First-principles data

Rh3Cu2Sb(11-20) in P-3m1, No. 164 by RPA, on RPBE's structures → CO adsorption energy (RPA) -1.60 eV
cubic TiC(100) by RPA, on RPBE's structures → CO adsorption energy (RPA) -0.67 eV
SrPdIn2 in Cmcm, (110) surface by RPA, on RPBE's structures → CO adsorption energy (RPA) -0.57 eV
Er2NiCu in Amm2, (001) surface by RPA, on RPBE's structures → CO adsorption energy (RPA) -1.77 eV
Tb2NiGa(001) in Amm2, No. 38 by RPA, on RPBE's structures → CO adsorption energy (RPA) -2.08 eV
BaNi4TlAs4 in Cmmm, (010) surface by RPA, on RPBE's structures → CO adsorption energy (RPA) -0.18 eV
Zr5BSb3(10-10) in P63/mcm, No. 193 by RPA, on RPBE's structures → CO adsorption energy (RPA) -1.60 eV
NdAg2Zn3(0001) in P6/mmm, No. 191, sites: 2 by RPA, on RPBE's structures → CO adsorption energy (RPA) -0.48 eV
InGaTe3 in Cc, (010) surface, sites: 1 by RPA, on RPBE's structures (remark: relaxed again to a volume 10% larger than its try's) → CO adsorption energy (RPA) -0.21 eV
Sr2PtGe(100) in Cmcm, No. 63, sites: 2 by RPA, on RPBE's structures → CO adsorption energy (RPA) -0.75 eV
half-Heusler MgNiBi(111) by RPA, on RPBE's structures → CO adsorption energy (RPA) -1.49 eV
ZrGa3(112) in I4/mmm, No. 139 by RPA, on RPBE's structures → CO adsorption energy (RPA) -1.02 eV